First-principles data

| formula | symmetry | functional | remark | result |
|---|---|---|---|---|
| Ga2B2AsSb3 | No. 160 | LDA | doubtful: it includes the strain energy of another functional's geometry | E_f 0.20 eV atom⁻¹ |
| HfPtSe3Te | No. 156 | LDA | - | mean density of states in a window of roughly ±0.2 eV centred on EF 0.207 states/eV per atom |